GGA-PBEsol predicts that the band of the O-H stretch of hydrogen-bonded OH bonded to Si (one mode per cell) at the reacting site before the step B-O-H* + Hf(NMe2)4 → B-O-Hf(NMe2)3* + HNMe2 (earlier: BCl3 binds at O-H and loses Cl as HCl, then H2O replaces the grafted group's Cl with OH, releasing HCl (twice)) on OH-terminated α-cristobalite SiO2(101) with 4.9 single Si-OH groups per nm² (1.6 nm² cell) has a mean internuclear distance r of the bonds taking part in the stretch of 0.987 angstrom.
GGA-PBEsol gives the band of the symmetric Sn-H stretch of SnH3 bonded to Ge (one mode per cell) at the reacting site after the step SnH4(g) → SnH3* + H* (at neighbouring atoms of two dimers in one row (bare Ge and bare Ge)) on pristine Si(001)(2×1) (2.4 nm² cell) (remark: the product may have lower forms) a mean internuclear distance r of the bonds taking part in the stretch of 1.714 angstrom.